DFT results

Formula	Symmetry	Case	Method	Remark	Result	observed
CdLiCsS$_2$	P3m1	-	DFT (PBEsol)	-	m$_h$* (harmonic average over directions) 0.679 m_e; Hill-averaged shear modulus G$_H$ 19.46 GPa; Hill-averaged Young's modulus 49.34 GPa; elastic stiffness coefficient c$_{11}$ 59.61 GPa; elastic stiffness coefficient c$_{12}$ 23.13 GPa	-
MnS (manganous sulfide)	I$\bar{4}$m2	-	HSE06 hybrid DFT	-	maximum zone-centre phonon frequency ω$_{max}$ of the modelled cell 292.1 cm-1; maximum spin magnetic moment on a single atom 4.439 μB	MnS (α, Fm-3m): ordered moment 5 μB (for Mn, 4.2 K)
IrIn6	P4/mmm	-1.5% biaxial strain in the (110) plane	PET-MAD-S 1.6 (machine-learned potential)	-	cell volume per atom 23 Å³ per atom	-
Sr$_4$Cl$_3$FAt$_4$	I$\bar{4}$2m	-	HSE06+D3	-	D$_{calc}$ 5.740 g/cm³; ⟨d$_{NN}$⟩ 3.043 Å; lattice constant a 6.710 Å; cell length c 16.91 Å; first-shell ⟨d⟩ at the Sr site 2.728 Å	-
NbFeF$_6$	Fm$\bar{3}$m	+1% biaxial strain in the (001) plane, other dimensions held	DFT (PBEsol)	-	lowest Γ-point phonon frequency excluding acoustic modes (imaginary reported as negative) 55.85 cm-1	-
Mg2PtAg	Cmmm	-	r2SCAN meta-GGA	-	Drude plasma energy ħω_p averaged over directions 7.118 eV; ⟨ρλ⟩ (orientational average) 10.60 10⁻¹⁶ Ω m²	-
RbKPo	I-4m2	-	DFT-LDA	-	formation energy referenced to the Fm$\bar{3}$m phases of K$_2$Po and Rb$_2$Po 6.942 meV per atom	-
Ba$_2$SbBr	P4/mmm	-	DFT (PBEsol)	-	cell volume per atom 40 Å³ per atom	-
Cd$_3$Zn$_3$SeTe$_5$	P3m1	-	DFT (PBEsol)	-	elastic stiffness coefficient c$_{33}$ 88.43 GPa; elastic stiffness coefficient c$_{44}$ 14.47 GPa; ν$_H$ 0.333; longitudinal wave speed c$_L$ in a polycrystal 3.441 km s⁻¹; shear sound speed (polycrystalline) 1.721 km s⁻¹; elastic Debye temperature θ$_D$ 184.9 K	-
GeCu$_2$O$_4$	Fddd	-1% biaxial strain in the (110) plane	CHGNet 0.3.0 (machine-learned potential)	without LO-TO splitting	highest Γ-point phonon frequency 690 cm-1	-
In$_2$MgGeN$_4$	I$\bar{4}$2m	-	PET-MAD-S 1.6+D3(BJ) (machine-learned potential)	-	bulk modulus 148 GPa	-
CuAu-ordered copper aluminum selenide	-	-	rVV10	without LO-TO splitting	highest Γ-point phonon frequency 353 cm-1	-
KGaSiSeS3	P1	-	r2SCAN meta-GGA	-	lowest Γ-point phonon frequency excluding acoustic modes (imaginary reported as negative) 53.71 cm-1	-
CsI2	C2/m	+2% biaxial strain in the (100) plane	DFT (PBEsol)	-	cell volume per atom 54 Å³ per atom	-
AlIn$_2$Sc	P4/mmm	-	rVV10	-	cell volume per atom 21 Å³ per atom	-
Li2Ca2AsP	P-4m2	-	AFQMC	-	cohesive energy per atom 3.283 eV atom⁻¹	-